Simulation summary

harmonic transition-state theory on rev-vdW-DF2 run on CH₂NH(ads) → CH₂N(ads) + H(ads) on Ti₅Si₃(0001) with mixed Si/Ti termination (remark: this method missed its lab check on barriers; the program warned about an electronic state) finished: log10 of the forward rate coefficient in s⁻¹ at 200 °C = 8.9, log10 of the forward rate coefficient in s⁻¹ at 300 °C = 9.8, log10 of the forward rate coefficient in s⁻¹ at 400 °C = 10.4, log10 of the backward rate constant in site⁻¹ s⁻¹ at 300 °C and unit coverages = -5.3, log10 of the fraction of gas-phase collisions with the surface that lead to reaction at 300 °C = 0.0
HSE06 run on MgO, Sc–B complex (Sc_Mg–B_Mg), charge +1, spin 1/2, about Cs symmetry, nucleus: O with 1 B at 1.54 Å and 5 Mg at 2.10 to 2.38 Å, 1.54 Å from the atom with the most spin finished: ¹⁷O principal hyperfine coupling constant (smallest in magnitude) = -59.3 MHz, intermediate-magnitude principal value of the ¹⁷O hyperfine tensor = -59.7 MHz, largest-magnitude principal value of the ¹⁷O hyperfine tensor = -79.2 MHz, core spin-polarisation contribution to A_iso(¹⁷O) = 3.26 MHz